Calculated properties

| Crystal | System | Theory | Remark | Binding energy Eb of the xenon 3d5/2 level with respect to the vacuum level of the surface without adsorbates (calibrated to one measured line) [eV] |
|---|---|---|---|---|
| clean anatase TiO2(101) surface | Xe atom (bonded to 2 F) of intact adsorbed XeF2, adsorption density 0.86 nm⁻² | HSE06 ΔSCF on r2SCAN+rVV10 geometries | its lab check passed, but had no case like this; at best metastable, as a reacted form is lower; less sure, as electrons probably drifted into a level that the hole pulls down | 678.75 |